{"compound": "CoSn-type NiIn (20-21) surface", "system": "no spin", "method": "DFT-r2SCAN", "E_vac − EF [eV]": 4.35}
{"compound": "Ba₃MgSi₂O₈", "space_group": "P-3m1", "method": "DFT-r2SCAN", "bulk elastic modulus [GPa]": 103}
{"compound": "MgPtTeO₆", "space_group": "P-31c", "method": "DFT-r2SCAN", "total magnetic moment per atom [μB/atom]": 0.00}
{"compound": "Li₃Nb₁₆O₃₂ (1-12) surface", "space_group": "P-1", "method": "RPBE", "RPBE E_ads(N₂, molecular) [eV]": -0.53}
{"compound": "TaW2Co2NiB3", "space_group": "P21/c", "method": "DFT-r2SCAN", "G [GPa]": 201, "E-modulus [GPa]": 502}
{"compound": "LiZn₆Mo₁₆TcO₅₆", "space_group": "P1", "method": "DFT-r2SCAN", "ρ [g/cc]": 3.49, "energy relative to competing phases [meV atom⁻¹]": 67, "atomisation energy per atom [eV/atom]": 5.29}
{"compound": "LaAsS", "space_group": "Pnma", "method": "r2SCAN+rVV10", "total magnetic moment per atom [μB/atom]": 0.00}
{"compound": "Sr₃B₂N₄", "space_group": "I4/mmm", "measured": "Sr3B2N4 (α, cubic, Im-3m): density = 3.8 g/cm³ (calculated from X-ray cell)", "method": "DFT-r2SCAN", "ρ [g/cc]": 3.85, "energy relative to competing phases [meV atom⁻¹]": 150, "atomisation energy per atom [eV/atom]": 5.24}
{"compound": "Li₅Al₃Se₆I₂", "space_group": "I-43m", "method": "a learned potential, on slabs that it relaxed and DFT didn't", "⟨γ⟩_Wulff (MLIP-relaxed slabs, not DFT-relaxed) [J/m2]": 0.59, "area fraction of the dominant facet family in the Wulff shape (MLIP-relaxed slabs, no DFT relaxation) [%]": 43, "flatness of the Wulff polyhedron based on surface slabs relaxed only with a machine-learned force field": 1, "equilibrium morphology elongation (slabs optimised with an ML potential, not with DFT)": 1, "sphericity of the equilibrium crystal shape from slabs relaxed with a machine-learning potential rather than DFT": 0.97}
{"compound": "Cr₈TiSn₇As₈O₄₈", "space_group": "C2", "method": "r2SCAN+U", "remark": "the magnetic order is undecided", "total magnetic moment per atom [μB/atom]": 0.00}
{"compound": "RhCuAs (201) surface", "space_group": "Pnma", "method": "DFT-r2SCAN", "E_vac − EF [eV]": 4.74}
{"compound": "Cr₂Ge₃O₁₂", "space_group": "C2/c", "method": "r2SCAN+rVV10", "average volume per atom [Å³ per atom]": 9.8}
{"compound": "AgTh₂V₃O₁₂", "space_group": "I4₁/amd", "method": "DFT-HSE06", "calculated band gap in the presence of spin-orbit coupling [eV]": 2.84}
{"compound": "MgFeIr₂ (110) surface", "space_group": "Fm-3m", "method": "PET-MAD", "adsorption energy of intact N₂ from a machine-learned potential, with geometries optimized by the same potential [eV]": -0.69}
{"compound": "Fe₆BAs₂", "space_group": "P-62m", "method": "DFT-r2SCAN", "remark": "the magnetic order is undecided", "total magnetic moment per atom [μB/atom]": 1.58}
{"compound": "Li3Ag2AuGa6O12", "space_group": "C2/m", "method": "an optimally tuned hybrid with spin-orbit coupling", "calculated bandgap [eV]": 2.73}